Calculated properties

Pt on the Pd site (Pt_Pd) (next to 5 Mn and 9 Pd) in Pd3Mn2 in No. 139 (16.7% Pt) was studied in OFR2 (remark: not the ground state), where its cell spin magnetic moment equals 18.25 μ_B and its maximum local spin moment equals 4.017 μ_B.
Within BEEF-vdW, Au on the Y site (Au_Y) (site 2 of 4) in Y4Ba3O9 in No. 146 (1 in 8) (remark: doubtful: the cell's symmetry or starting geometry may have kept it from a lower structure) is found to have a cell spin magnetic moment of 2 μ_B and a maximum local spin moment of 0.681 μ_B.
Within LDA, a neutral vacant Cl site (Va_Cl) (site 1 of 2) in SnPbAg2Cl6 in No. 146 (30-atom cell) is found to have a cell spin magnetic moment of 1 μ_B and a maximum local spin moment of 0.099 μ_B.
Fe substituting for Cu in stannite Cu2ZnGeSe4 in I-42m (1 in 8) was studied in BEEF-vdW (remark: doubtful: the moment doesn't fit the electron count, so bands are partly filled on this k-mesh), where its cell spin magnetic moment equals 3.368 μ_B and its maximum local spin moment equals 2.943 μ_B.
Sb on the Te site (Sb_Te) in Pb4S2SeTe in No. 99 (1 in 4) was studied in BEEF-vdW (remark: doubtful: the moment doesn't fit the electron count, so bands are partly filled on this k-mesh), where its cell spin magnetic moment equals 0.557 μ_B and its maximum local spin moment equals 0.080 μ_B.
N substituting for O in Na2H4AlO4Cl in P4/nmm (1 in 16) was studied in r²SCAN, where its cell spin magnetic moment equals 1 μ_B and its maximum local spin moment equals 0.601 μ_B.
Within GGA-PBEsol, As on the Mg site (As_Mg) in MgO (1 in 27) (remark: doubtful) is found to have a cell spin magnetic moment of 0.333 μ_B and a maximum local spin moment of 0.108 μ_B.
Within SCAN+rVV10, Ag on the Ni site (Ag_Ni) (site 1 of 3) in Ni7Cr in No. 187 (1 in 21) (remark: doubtful) is found to have a cell spin magnetic moment of 21.01 μ_B.
Si on the Al site (Si_Al) in AlYGeO5 in No. 55 (1 in 4) was studied in r²SCAN, where its cell spin magnetic moment equals 0.944 μ_B and its maximum local spin moment equals 0.078 μ_B.
Within rMGGAC, vanadium on the Sn site in SnAg2BeS4 in No. 82 (1 in 4) is found to have a cell spin magnetic moment of 1 μ_B and a maximum local spin moment of 1.149 μ_B.
A neutral vacant In site (Va_In) (site 1 of 2) in Al3Ga2In2Sb7 in No. 1 (28-atom cell) was studied in r2SCAN+D3(BJ)-ATM (remark: doubtful: the moment doesn't fit the electron count, so bands are partly filled on this k-mesh), where its cell spin magnetic moment equals 0.509 μ_B and its maximum local spin moment equals 0.192 μ_B.
Within r²SCAN, a neutral Cu interstitial defect (Cu_i) in Mn2MgCl6 in No. 12 (36-atom cell) (remark: not the ground state) is found to have a cell spin magnetic moment of 39 μ_B and a maximum local spin moment of 4.533 μ_B.
As on the O site (As_O) (2-fold site) in VCoO4 in No. 63 (1 in 24) was studied in optPBE-vdW, where its cell spin magnetic moment equals 7 μ_B and its maximum local spin moment equals 2.428 μ_B.
P substituting for O (site 3 of 7) in Al2Ti2GeO9 in C2/m (1 in 18) was studied in LDA (remark: doubtful: the moment doesn't fit the electron count, so bands are partly filled on this k-mesh), where its cell spin magnetic moment equals 0.500 μ_B and its maximum local spin moment equals 0.398 μ_B.
Within r2SCAN+rVV10, Ti on the Mo site (Ti_Mo) (site 1 of 3) in VMo3S3Se5 in No. 156 (1 in 9) (remark: doubtful) is found to have a cell spin magnetic moment of 3.434 μ_B.
Within r2SCAN+rVV10, Au on the Si site (Au_Si) in beta-Si3N4 (1 in 18) is found to have a cell spin magnetic moment of 1 μ_B and a maximum local spin moment of 0.242 μ_B.